With hybrid DFT (HSE06), we obtain for Rb$_{2}$NiP$_{2}$ (I4/mmm, no. 139) a theoretical band gap of 0.65 eV. With DFT (r2SCAN), we obtain for orthorhombic CeCo₂Ni₂Al (Cmmm) (remark: the magnetic order is undecided) a largest atomic moment of 1.11 μB, a magnetisation of 0.00 T, a size of the spin polarisation at Fermi level of 0.0 % and a lead of parallel spins over the best other order of -3 meV per magnetic atom. With DFT (r2SCAN), we obtain for Ca$_{2}$Ir$_{2}$Ge (Immm, no. 71) a volume of 20.4 Å³/atom. With DFT (r2SCAN), we obtain for Sc$_{4}$P (Pbcm, no. 57) a magnetic moment of 0.18 μB/atom. With DFT (r2SCAN), we obtain for YHfSn (Pnma, no. 62) a density of 8.28 g/cm³, a cohesive energy of 5.12 eV/atom and a states at Fermi level of 0.62 per eV per atom. With r2SCAN+rVV10, we obtain for MgCl$_{2}$·H$_{2}$O (Pnma, no. 62) a volume of 14.9 Å³/atom. Calculations on TlInCl2 (R-3m) with a fit to the RPA's screening (on r2SCAN's bands) yield an inverse range of the screening of 1.14 Å⁻¹. With DFT (r2SCAN), we obtain for Sc(CN$_{2}$)Cl (Pmma, no. 51) a theoretical band gap of 2.70 eV. With DFT (r2SCAN), we obtain for Ti2NiPd (Pmmn) a volume of 14.4 Å³/atom. With r2SCAN+rVV10, we obtain for CsZnAuSe2 (Cmme) a magnetic moment of 0.00 μB/atom. With r2SCANh, we obtain for KNaLaTaO5 (P4/nmm) a magnetic moment of 0.00 μB/atom. Calculations on Ti2SiO6 (C222) with hybrid DFT (HSE06) yield a magnetic moment of 0.00 μB/atom.